Compound, Case, Functional, Result
aqueous [RuF3(OH)(H2O)2]⁻, "octahedral, doublet", B3LYP-D4/C-PCM with no outer waters, O-H bond length of the most positive H 0.973 Å; zero-point energy 180.5 kJ/mol; coordination number of Ru 6
aqueous [TeO2(OH)4]²⁻, "octahedral, singlet", B3LYP-D4/C-PCM with no outer waters, O-H bond length of the most positive H 0.972 Å; zero-point energy 150.8 kJ/mol; coordination number of Te 6